Calculated properties

Q: What does DFT (r2SCAN) give for MoGaGe (Fdd2, No. 43)?
A: The nearest-neighbour bond length d(Ga–Ge) is 2.59 Å and the nearest-neighbour bond length d(Mo–Ga) is 2.61 Å.

Q: What does DFT (r2SCAN) give for Hf2MoZn (P4/mmm, No. 123)?
A: The nearest-neighbour bond length d(Hf–Mo) is 2.84 Å and the nearest-neighbour bond length d(Hf–Zn) is 2.90 Å.

Task: estimate the DFT (r2SCAN) result for Ni3Si (Pmmn, No. 59).
Answer: nearest-neighbour bond length d(Ni–Si) 2.41 Å and nearest-neighbour spacing d(Ni–Ni) 2.42 Å

Q: What does DFT (r2SCAN) give for AgAuZn (P-6m2, No. 187)?
A: The nearest-neighbour bond length d(Au–Zn) is 2.57 Å and the nearest-neighbour spacing d(Ag–Ag) is 2.89 Å.

Task: estimate the DFT (r2SCAN) result for Pb2Mg(BO3)2 (C2/m, No. 12).
Answer: nearest-neighbour bond length d(B–O) 1.38 Å, nearest-neighbour bond length d(Mg–O) 2.06 Å and nearest-neighbour bond length d(Pb–O) 2.61 Å

Q: What does DFT (r2SCAN) give for Y4TiIr5 (P4/mmm)?
A: The nearest-neighbour bond length d(Ti–Ir) is 2.71 Å and the nearest-neighbour bond length d(Y–Ir) is 2.92 Å.

Q: What does r2SCAN+rVV10 give for NaSrPuCl6 (P-31c, No. 163)?
A: The nearest-neighbour bond length d(Pu–Cl) is 2.72 Å, the nearest-neighbour bond length d(Na–Cl) is 2.76 Å and the nearest-neighbour bond length d(Sr–Cl) is 2.90 Å.

Q: What does r2SCAN+rVV10 give for C12H23Al2NO (P-1, No. 2)?
A: The nearest-neighbour bond length d(N–H) is 1.02 Å, the nearest-neighbour bond length d(H–C) is 1.08 Å, the nearest-neighbour spacing d(C–C) is 1.38 Å, the nearest-neighbour bond length d(C–O) is 1.41 Å and the nearest-neighbour bond length d(Al–C) is 1.96 Å.

Task: estimate the DFT (r2SCAN) result for Y10Ta4O25 (Pm, No. 6).
Answer: nearest-neighbour bond length d(Ta–O) 1.91 Å and nearest-neighbour bond length d(Y–O) 2.17 Å

Q: What does DFT (r2SCAN) give for LaMn2C2 (Fddd)?
A: The nearest-neighbour bond length d(Mn–C) is 2.00 Å and the nearest-neighbour bond length d(La–C) is 2.81 Å.

Task: estimate the DFT (r2SCAN) result for La3Mg3Al8 (Immm, No. 71).
Answer: nearest-neighbour spacing d(Al–Al) 2.67 Å, nearest-neighbour bond length d(Mg–Al) 2.78 Å and nearest-neighbour bond length d(La–Al) 3.25 Å

Q: What does DFT (r2SCAN) give for ScNiAl (Pnma, No. 62)?
A: The nearest-neighbour bond length d(Ni–Al) is 2.43 Å and the nearest-neighbour bond length d(Sc–Ni) is 2.62 Å.

Q: What does r2SCAN+rVV10 give for TlPbDyCl6 (P-31c, No. 163)?
A: The nearest-neighbour bond length d(Dy–Cl) is 2.64 Å, the nearest-neighbour bond length d(Pb–Cl) is 2.88 Å and the nearest-neighbour bond length d(Tl–Cl) is 3.16 Å.

Task: estimate the DFT (r2SCAN) result for PrPd2Ga (Pnma).
Answer: nearest-neighbour bond length d(Pd–Ga) 2.57 Å and nearest-neighbour bond length d(Pr–Pd) 3.08 Å

Task: estimate the DFT (r2SCAN) result for Ca6ZnGa (I4/mmm, No. 139).
Answer: nearest-neighbour bond length d(Ca–Ga) 3.17 Å, nearest-neighbour bond length d(Ca–Zn) 3.17 Å and nearest-neighbour spacing d(Ca–Ca) 3.49 Å

Q: What does DFT (r2SCAN) give for Sc3GaTe2 (C2/m, No. 12)?
A: The nearest-neighbour bond length d(Sc–Ga) is 2.74 Å and the nearest-neighbour bond length d(Sc–Te) is 2.90 Å.

Q: What does DFT (r2SCAN) give for Zr5AlSb3 (P6_3/mcm, No. 193)?
A: The nearest-neighbour bond length d(Zr–Al) is 2.77 Å, the nearest-neighbour spacing d(Zr–Zr) is 2.92 Å and the nearest-neighbour bond length d(Zr–Sb) is 2.97 Å.

Q: What does DFT (r2SCAN) give for La2Ni4PtSb3 (P-4m2)?
A: The nearest-neighbour bond length d(Ni–Sb) is 2.50 Å, the nearest-neighbour bond length d(Ni–Pt) is 2.53 Å and the nearest-neighbour bond length d(La–Pt) is 3.34 Å.

Task: estimate the DFT (r2SCAN) result for NiIn3 (Pnma).
Answer: nearest-neighbour bond length d(Ni–In) 2.68 Å

Task: estimate the DFT (r2SCAN) result for Sc3Ag4Ga2 (C2/m, No. 12).
Answer: nearest-neighbour bond length d(Ag–Ga) 2.57 Å, nearest-neighbour bond length d(Sc–Ag) 3.00 Å and nearest-neighbour bond length d(Sc–Ga) 3.02 Å

Q: What does r2SCAN+rVV10 give for Rb2TlTaSe4 (I-42m, No. 121)?
A: The nearest-neighbour bond length d(Ta–Se) is 2.41 Å, the nearest-neighbour bond length d(Tl–Se) is 3.14 Å and the nearest-neighbour bond length d(Rb–Se) is 3.39 Å.

Q: What does DFT (r2SCAN) give for Ca6Al2NF (Fm-3m, No. 225)?
A: The nearest-neighbour bond length d(Ca–N) is 2.36 Å, the nearest-neighbour bond length d(Ca–F) is 2.54 Å and the nearest-neighbour bond length d(Ca–Al) is 3.47 Å.

Q: What does DFT (r2SCAN) give for KLiSnF4 (P2_1/m, No. 11)?
A: The nearest-neighbour bond length d(Li–F) is 1.80 Å, the nearest-neighbour bond length d(Sn–F) is 2.07 Å and the nearest-neighbour bond length d(K–F) is 2.61 Å.

Q: What does r2SCAN+rVV10 give for C10H14AuF3N5O2P (P-1)?
A: The nearest-neighbour bond length d(Au–N) is 2.07 Å.